anatase HfO2 (space group I41/amd) by LDA (remark: doubtful: it includes the strain energy of another functional's geometry) → total energy relative to the CaF₂-type structure 17.38 meV/atom
zirconium oxide ZrO2 (space group Pca21) by MACE-MPA-0 (machine-learned potential) → total energy relative to the CaF₂-type structure -51.49 meV/atom
calcium fluoride CaF2 (space group P42/mnm) by PBEsol → total energy relative to the CaF₂-type structure 63.63 meV/atom
cerium oxide CeO2 (space group I41/amd) by r²SCAN → total energy relative to the CaF₂-type structure 197.4 meV/atom